{"compound": "L12 Ag3Au", "space_group": "Pm-3m", "method": "PW91", "remark": "doubtful: it includes the strain energy of another functional's geometry", "ΔH_mix from the Fm-3m end members Au and Ag [meV/atom]": -46.03}